Calculated properties

When near-interfacial oxygen vacancy in the GeO2/Ge(001) system (a-GeO2 side, 2.7 Å from interface 1, site with 2 Ge nearest neighbors) is calculated with r2SCAN (remark: one site in one model; shallow levels aren't counted), the Fermi-level-independent charge state within the band gap of Ge is 0.00 e.